With r2SCAN+rVV10, we obtain for an adatom of Se on free-standing monolayer GeSe (puckered) (remark: an unsure charge correction; such values missed their lab check) a transition level above valence band (0/-2) of 1.45 eV, a transition level below conduction band (0/-2) of 0.16 eV and a transition level relative to the vacuum level (0/-2) of -3.54 eV.
With DFT-PBEsol, we obtain for adsorbed Ti cluster of size n = 5 on W(110) (lowest-energy isomer identified, without surface reaction) (remark: the same calculation in r2SCAN+rVV10 missed its lab check) a binding energy per atom against isolated adatoms (positive if bound) of 0.36 eV, an energy to detach one atom as an isolated adatom of 0.41 eV, an energy per atom relative to the bulk metal of -0.39 eV, a binding energy per atom against free atoms (positive if bound) of 6.21 eV and an energy to split into adsorbed clusters of 3 and 2 atoms of 0.69 eV.
Calculations on an O atom (neighbours Ga at 1.87 Å (which has 4 O), Ga at 1.91 Å (5 O), Zn at 2.15 Å (4 O), Zn at 2.24 Å (3 O); 3.17 Å from the defect) at an O vacancy (charge 0; the missing O was bonded to 1 Ga and 3 Zn; nearest metals Ga at 1.6 Å, Zn at 1.8 Å, Zn at 1.8 Å, Zn at 3.1 Å and Ga at 3.4 Å) in a-InGaZnO₄ (cooling rate 3 K/ps) (smeared by 1 eV, energy axis anchored to the peak position measured for ZnO) with r2SCAN with a full core hole (remark: not checked against measurements; a learned potential made the glass) yield a peak cross-section of the O K-edge absorption (1st of 3 peaks) of 1.43 Mb, a peak cross-section of the O K-edge absorption (2nd of 3 peaks) of 1.05 Mb and a peak cross-section of the O K-edge absorption (3rd of 3 peaks) of 0.35 Mb.
With ωB97X-D3(BJ), we obtain for gaseous YMe2 (name: dimethylyttrium) a Hirshfeld charge on the Y atom of 0.63 e, a Hirshfeld charge on each methyl ligand of -0.31 e, a Hirshfeld spin population on the Y atom of 0.94 and a Hirshfeld spin population on each methyl ligand of 0.03.
With PBEsol (partly with r2SCAN force constants) + T-matrix and Boltzmann transport, we obtain for Sb-site P (PSb) in cubic GaSb (neutral point defects, number density 1·10²⁰ cm⁻³) (remark: the same calculation in r2SCAN missed its lab check; the host's gap nearly or wholly closes in this functional) a reduction of the lattice thermal conductivity at 300 K of 28 % and an added thermal resistivity at 300 K of 13 m K/kW.
Calculations on an O atom (bonded to 3 Ga at 1.86 to 1.94 Å) in amorphous Ga-Zn mixed oxide with a molar Ga-to-Zn ratio of 2:1 (quenched sample no. 2, free of defects) with HSE06 on r2SCAN geometries (remark: such values missed their lab check; a learned potential made the glass) yield a quadrupole coupling C_Q of ¹⁷O of 6.25 MHz.
With DFT-HSE06, we obtain for an O atom (bonded to 2 Si at 1.59 to 1.65 Å with an angle of 164°; 1.6 Å from the defect's centre; 0.4 Å into the amorphous SiO2 from the interface) at a Si dangling bond (backed by two Si and one O) (charge +1; 1.0 Å into the Si0.75Ge0.25 from the interface) in a stack of SiO2 on Si0.75Ge0.25(001) strained to Si (remark: one small model of the interface; the alloy is an ordered stand-in) an intrinsic-atomic-orbital (IAO) charge of O (ground state) of -0.86 e.
With optB88-vdW//rev-vdW-DF2, we obtain for the reaction Ni(EtCp)* → Ni(cyclo[C(CHCH3)CHCHCHCH])* + H* on Si-terminated NiSi2(111) (remark: the same calculation in rev-vdW-DF2 missed its lab check) an activation barrier from the adsorbed reactant of 0.92 eV.
With DFT-PBEsol, we obtain for perovskite SrTiO3 with 1 Zr for Ti in 4 formula units ((111) film clamped to the lattice of SrRuO3, space group P1, pseudocubic axes a ≤ b ≤ c) (remark: the same calculation in PBEsol on the r2SCAN+rVV10 structure missed its lab check; for one orientation of the dopants) an optical permittivity along a of 5.68, an optical permittivity along b of 5.69 and an optical permittivity along c of 5.56.
Calculations on MoCl5 adsorbed on a full inhibitor layer of trimethoxy(phenyl)silane (bound by SiPh(OMe)3 + H* → SiC8H11O2* + CH4O; 2.1 per nm²), less one molecule per cell, on amorphous SiO₂ with 4.1×10¹⁴ OH/cm² (1.45 nm² surface unit cell) with r2SCAN+rVV10 (remark: not checked against measurements; one patch of a glass that a learned potential made; the reference layer relaxed to a lower form; the slab has a lower form) yield a molecular adsorption energy (negative if bound) of -1.19 eV.
With ωB97M-V/SMD//B3LYP-D4 with 12 explicit outer waters, we obtain for the aqueous [Ni(C₂H₈N₂)(H₂O)₄]²⁺ ion (octahedral, triplet, ligand bound by 2 amine N; ligand, in any protonation state: ethylenediamine) a total intrinsic atomic orbital charge on the outer waters of 0.40 e.
Calculations on Ir(cyclo[CCH2CH2CHCHCH2CH2CH])(EtCp) adsorbed on Si-terminated IrSi(011) (axes b < a < c) with rev-vdW-DF2 yield a net Bader charge on the adsorbate of -1.02 e, a work function change on adsorption (one adsorbate per 1.57 nm²) of -1.04 eV and a highest harmonic wavenumber of the adsorbate of 3150 cm-1.